Simulation summary

When an N atom (bonded to C and W, and to Si of the surface) of intact adsorbed W(NtBu)2(NMe2)2 on bare, unpassivated NiSi(010) (space group No. 62, Pnma setting, b shortest) (θ = 0.44 nm⁻²) is calculated with r2SCAN on r2SCAN+rVV10 geometries (remark: the thin slab distorts; the surface is metastable, as it has a lower form; partly dissociated, with a bond stretched by over 18%), the Bader charge of N (ground state) is -1.53 e, the Bader charge of N (with the core hole, counting its charge) is -1.37 e and the adsorbate's gain of Bader electrons with the core hole (which overstates the charge transfer) is 0.79.
We ran r2SCAN on a defect pair of a Cd-for-Ga substitution and a Sc-for-Ga substitution (Cd$_{\mathrm{Ga}}$–Sc$_{\mathrm{Ga}}$) in GaN (net charge -1 e) and found that its Bader charge of N (one atom 1.3 Å from the defect's centre) is -1.62 e, its Bader charge of N (one atom 2.2 Å from the defect's centre) is -1.67 e, its Bader charge of N (mean over 2 atoms 2.7 Å from the defect's centre) is -1.59 e, its Bader charge of Ga (one atom 2.8 Å from the defect's centre) is 1.61 e, its Bader charge of N (mean over 2 atoms 3.2 Å from the defect's centre) is -1.67 e and its Bader charge of Ga (one atom 3.6 Å from the defect's centre) is 1.61 e.